DFT results

Sn at the Σ13 (31-40)[0001] symmetric tilt grain boundary in hcp Ru (Γ = 1/0.83 atoms/nm²) was studied in DFT (r2SCAN) (remark: not checked against measurements; the host has moments that may be an artifact), where its ΔE_seg,FS from substitutional bulk Ru, minimum-energy site on either fracture surface, negative if bound equals -2.99 eV.